Computed values

1. bare RuAl(110), surface Ru atom (bonded to H, 6 Al and 4 Ru; level with the adsorbate-free surface's top heavy atom; one of 2 alike) beside intact adsorbed Zr(NMe2)4, coverage 1.00 per nm²: r²SCAN ΔSCF on r²SCAN+rVV10 geometries (remark: its lab check passed, but had no case like this) Ru 3d5/2 chemical shift referenced to the substrate's own Ru 3d5/2 line -0.12 eV, ΔBE_initial(Ru 3d5/2) vs. substrate peak -0.02 eV, final-state (screening) contribution to the Ru 3d5/2 binding energy shift from the substrate line -0.10 eV
2. O(2×2)/Ru(0001) surface with hcp-site O at 1/4 ML coverage, Ru atom (bonded to 10 C) of intact adsorbed (2,4-dimethylpentadienyl)(ethylcyclopentadienyl)ruthenium, coverage 0.99 per nm²: PBEsol ΔSCF on r²SCAN+rVV10 geometries (remark: not checked against measurements; less sure for a transition metal in a compound) core-level Ru 3d5/2 binding-energy shift (relative to Ru bonded to 10 C in gaseous Ru(EtCp)(dmpd), after adding the adsorbate-free surface's work function) 0.24 eV